First-principles data

RPBE ΔSCF on r2SCAN+rVV10 geometries gives a surface Mo atom (bonded to O and 10 Mo, and to O of the adsorbate; 1.1 Å below the adsorbate-free surface's top heavy atom) beside reacted 2,2,6,6-tetramethyl-3,5-heptanedione (enol) (split into C11H19O2 (on Mo) and H (on O)) on Mo(110)-(2×1)-O (θ = 1/2, 3-fold hollow sites) (at a coverage of 0.55/nm²) (remark: its lab check passed, but had no case like this; other products may be lower) a Mo 3d5/2 binding energy (referenced to the Fermi level, calibrated to one measured line) of 228.08 eV and a Mo 3d5/2 core-level shift with respect to the substrate line of 0.18 eV.